Q: What does GFN1-xTB (tight binding) give for Al3PAs2 [P3m1] (at 6 GPa)?
A: The cell volume per atom is 20.0 A^3/atom.

Task: estimate the r2SCAN result for PdAuZn [I4mm] (+2.25% biaxial strain in the (001) plane).
Answer: frequency of the lowest Γ-point optical mode (negative values denote imaginary frequencies) 96.76 cm-1

Task: estimate the LDA result for rhombohedral Na₂PtI₆ [R3̄].
Answer: cell volume per atom 32.1 A^3/atom

Task: estimate the WC result for Sr2HfSe4 [I4/mmm].
Answer: formation enthalpy -1.62 eV atom⁻¹

Task: estimate the r2SCAN+rVV10 result for rhombohedral Pb₃Bi₂S₆ [R3̄m] (in the Pb₃Bi₂Se₆ lattice) (remark: without LO-TO splitting).
Answer: highest phonon wavenumber at q = 0 (without LO–TO splitting) 235 cm-1

Task: estimate the rigid-ion Morse (force field) result for trigonal Ca₃Zn₅O₈ [P3m1] (remark: without LO-TO splitting).
Answer: highest phonon wavenumber at q = 0 (without LO–TO splitting) 702 cm-1

Task: estimate the SCAN+rVV10 result for monoclinic Pd₂PtTeS₅ [Cm].
Answer: density of states within about 0.4 eV of the Fermi energy 0.234 states/eV per atom and mixing enthalpy with respect to Cm Pt₃TeS₅ and Cm Pd₃TeS₅ -12.99 meV/atom

Task: estimate the HISS+SOC result for rhombohedral Ga₂ZnGeO₆ [R3].
Answer: incompressibility 238 GPa